Calculated properties

Task: estimate the PET-MAD-S 1.6 (machine-learned potential) result for Al2NP in P3m1.
Answer: shear modulus (Hill average) 67.25 GPa, Young's modulus (Hill average) 170.6 GPa, elastic constant C11 201.2 GPa, elastic constant C12 71.01 GPa, elastic constant C13 73.93 GPa and elastic constant C33 272.6 GPa

Q: What does PBE give for LiCaInF$_{6}$ in P-31c?
A: The energy of formation is -3.1 eV per atom.

Task: estimate the PBE result for InAlO3 in C2/m.
Answer: theoretical smallest direct gap 1.959 eV

Q: What does PBEsol give for an ultrathin sheet of WTe$_{2}$ (in-plane uniaxial ε = +0.8%, ⊥ shortest lattice translation)?
A: The ionization potential is 4.8 eV.

Q: What does PET-OMat-S (machine-learned potential) give for HfZrC$_{2}$ in Imma?
A: The energy relative to the R-3m order is 0.989 meV/atom.

Task: estimate the revTPSS result for Si$_{3}$GeN$_{4}$SeO in P1 ((100) in-plane biaxial strain of -1.5%) (remark: doubtful).
Answer: hole mass (harmonic mean over directions) 1.484 m_e

Q: What does LDA give for an ultrathin sheet of BiPS$_{3}$?
A: The electron affinity is 5.6 eV.

Q: What does r2SCAN+D3(BJ) give for WSe3 in P4/ncc (-0.5% biaxial strain in the (001) plane)?
A: The volume is 28 Å³ per atom.

Q: What does PBE give for Mg$_{3}$MnTe$_{4}$ in P-4m2 ((001) in-plane biaxial strain of +1.5%)?
A: The volume is 34 Å³ per atom.

Task: estimate the SevenNet-l3i5 (machine-learned potential) result for Zn$_{2}$SnGeO$_{6}$ in R3.
Answer: shear modulus (Hill average) 79.12 GPa, Young's modulus (Hill average) 206.8 GPa, elastic constant C11 315.8 GPa, elastic constant C12 146.1 GPa, elastic constant C13 110.6 GPa and elastic constant C33 258.2 GPa

Task: estimate the LDA result for a sheet of BiSbSe3 (-2% biaxial strain in its plane).
Answer: lowest optical phonon at the zone centre (negative if imaginary) 50.04 cm⁻¹

Q: What does r2SCAN give for Ag$_{2}$Nb$_{3}$S$_{6}$Te in Amm2 ((001) in-plane biaxial strain of +1.5%)?
A: The lattice constant a is 8.345 Å, the lattice constant b is 10.12 Å, the lattice constant c is 5.722 Å, the density is 5.596 g/cm³, the mean distance to the nearest neighbour is 2.510 Å and the shortest distance from Ag to its first shell of neighbours is 2.609 Å.

Task: estimate the PBE0 result for PbGe$_{2}$S$_{3}$ in P-3m1.
Answer: theoretical smallest direct gap 1.024 eV

Task: estimate the PET-MAD-S 1.6 (machine-learned potential) result for HfZrTa$_{2}$S$_{8}$ in P422.
Answer: volume 20 Å³ per atom

Task: estimate the PBE result for Cs$_{5}$LiS$_{6}$ in Amm2.
Answer: theoretical smallest direct gap 1.443 eV

Task: estimate the PBE result for KB2C6 in Amm2 (+1.5% uniaxial strain along [010], other dimensions held).
Answer: mean distance to the nearest neighbour 1.646 Å, shortest distance from B to its first shell of neighbours 1.528 Å and longest distance from B to its first shell of neighbours 1.547 Å